DFT results

With r²SCAN, from the optical spectrum, we obtain for Ba2Pd4Sb2S [P-3m1, no. 164] a plasma frequency of the conduction electrons of 3.44 eV.
Calculations on CaNiAs [P63/mmc, no. 194] (wavelength: 633, thickness: 10) with PBEsol, from the optical spectrum yield a plasma frequency of the conduction electrons of 4.58 eV.
Calculations on Rb3Au7 [Cmmm] (wavelength: 633, thickness: 10) with PBEsol, from the optical spectrum yield a plasma frequency of the conduction electrons of 3.54 eV.
Calculations on Ta2WTe6 [P3m1] with r²SCAN, from the optical spectrum yield a plasma frequency of the conduction electrons of 2.11 eV.
With PBEsol, from the optical spectrum, we obtain for LiPt2B2 [I4/mmm, no. 139] (wavelength: 633, thickness: 10) a plasma frequency of the conduction electrons of 5.10 eV.
Calculations on CaPd2Ge2 [I4/mmm, no. 139] with r²SCAN, from the optical spectrum yield a plasma frequency of the conduction electrons of 5.48 eV.
With r²SCAN, from the optical spectrum, we obtain for MoOBr2 [C2/m, no. 12] a plasma frequency of the conduction electrons of 3.38 eV.
With PBEsol, from the optical spectrum, we obtain for BaPtBi [P213, no. 198] (wavelength: 633, thickness: 10) a plasma frequency of the conduction electrons of 1.18 eV.
Calculations on Cu2IrCl6 [R-3, no. 148] with r²SCAN, from the optical spectrum yield a plasma frequency of the conduction electrons of 1.34 eV.
Calculations on Ca4NiAu [Pmc21, no. 26] with r²SCAN, from the optical spectrum yield a plasma frequency of the conduction electrons of 3.03 eV.
Calculations on ThGeS [I4/mmm, no. 139] (wavelength: 633, thickness: 10) with r²SCAN+rVV10, from the optical spectrum yield a plasma frequency of the conduction electrons of 4.46 eV.
With PBEsol, from the optical spectrum, we obtain for KMo3S3 [P63/m, no. 176] (wavelength: 633, thickness: 10) a plasma frequency of the conduction electrons of 1.83 eV.
With r²SCAN, from the optical spectrum, we obtain for ScGa [Pm-3m, no. 221] a plasma frequency of the conduction electrons of 3.81 eV.
With PBEsol, from the optical spectrum, we obtain for SrSb3 [Pm-3m, no. 221] (wavelength: 532, thickness: 10) a plasma frequency of the conduction electrons of 7.07 eV.
Calculations on HfMoP [I4/mmm] with r²SCAN, from the optical spectrum yield a plasma frequency of the conduction electrons of 5.06 eV.
Calculations on NiAs-type PtSb [P63/mmc] with r²SCAN, from the optical spectrum yield a plasma frequency of the conduction electrons of 6.52 eV.
Calculations on CsMg4SnSb2 [P4/mmm, no. 123] (wavelength: 633, thickness: 10) with r²SCAN, from the optical spectrum yield a plasma frequency of the conduction electrons of 2.24 eV.
Calculations on TiNbC [R3m, no. 160] with r²SCAN, from the optical spectrum yield a plasma frequency of the conduction electrons of 4.43 eV.
With r²SCAN+rVV10, from the optical spectrum, we obtain for Pt2Bi3 [P63/mmc, no. 194] a plasma frequency of the conduction electrons of 5.59 eV.
With PBEsol, from the optical spectrum, we obtain for PbIn2Zr2O4 [P-3m1, no. 164] (wavelength: 633, thickness: 10) a plasma frequency of the conduction electrons of 6.02 eV.
With r²SCAN, from the optical spectrum, we obtain for CaY2S3 [P-3m1, no. 164] a plasma frequency of the conduction electrons of 3.50 eV.
With r²SCAN+rVV10, from the optical spectrum, we obtain for Na2CaHg [P4mm, no. 99] a plasma frequency of the conduction electrons of 4.42 eV.
With PBEsol, from the optical spectrum, we obtain for Li2AuAl3 [P3m1] (wavelength: 300, thickness: 10) a plasma frequency of the conduction electrons of 5.53 eV.
Calculations on Pt4CuAl7 [P-43m] with r²SCAN, from the optical spectrum yield a plasma frequency of the conduction electrons of 6.13 eV.